We ran PBEsol on rhombohedral AgInSe2 [R-3m, No. 166] and found that its bulk modulus B is 75 GPa. Experiment gives AgInSe2 (chalcopyrite, I-42d) a bulk modulus of 42 GPa.